First-principles data

| formula | symmetry | method | remark | calculated bandgap [eV] |
|---|---|---|---|---|
| KHTe | #1 | HISS | doubtful | 1.25 |